Task: estimate the r2SCAN+rVV10 result for the (110) surface plane of chalcopyrite AlCuTe2.
Answer: EA (semi-local DFT) 3.30 eV and ionization potential (semilocal DFT) 4.99 eV

Task: estimate the r2SCAN+DMFT at 600 K with a fixed double counting, paramagnetic result for cubic RhMn [No. 221] (double counting: fixed, kelvin: 600).
Answer: paramagnetic DMFT band gap 0.0 eV, maximum persistent local magnetic moment along one axis in the paramagnetic state (DMFT) 3.78 μB and highest DMFT-calculated instantaneous local moment along the quantization axis 3.92 μB

Task: estimate the r2SCAN, initial state alone result for monoclinic Ta2Ti4C5 [No. 12] (element: C).
Answer: average C 1s binding energy in the initial-state approximation 283.28 eV and site-to-site spread (max − min) of C 1s binding energies in the initial-state approximation 0.16 eV

Q: What does r2SCAN+rVV10 give for a neutral vacant Se site in cubic SnPtSe [No. 198]?
A: The change in net magnetic moment per vacancy is 0.00 μB.

Q: What does HSE06 with spin-orbit coupling where it matters, at 300 K give for monoclinic W2BaO6 [No. 12]?
A: The density of states effective mass for electrons mde with the HSE06 hybrid functional is 8.44 m_e.

Task: estimate the r2SCAN meta-GGA result for the (112) surface of Er2FeGa8 [P4/mmm].
Answer: surface energy 1.15 J m-2

Task: estimate the HSE06 hybrid DFT result for VRhP [Pnma].
Answer: computed direct gap Eg^dir 0.35 eV

Task: estimate the r2SCAN meta-GGA result for tetragonal Pt4Ba2As2P [No. 119].
Answer: total magnetic moment per atom 0.00 μB/atom

Q: What does HSE06 hybrid DFT give for tetragonal SnMgTl2Se4 [No. 121]?
A: The computed direct gap Eg^dir is 1.07 eV and the computed fundamental gap including spin–orbit effects is 0.87 eV.

Task: estimate the r2SCAN meta-GGA result for the (20-1) surface plane of monoclinic Sn2Cu5Te7 [No. 5].
Answer: surface energy 0.40 J m-2

Task: estimate the r2SCAN meta-GGA result for monoclinic Al2Ca6O [No. 12].
Answer: computed bandgap energy 0.00 eV

Task: estimate the RPBE result for the (001) surface plane of tetragonal ZrScSb [No. 139].
Answer: DFT-RPBE adsorption energy E_ads of H 0.08 eV, DFT-RPBE adsorption energy E_ads of Cl -2.15 eV and RPBE adsorption energy of H relative to that of Cl 2.23 eV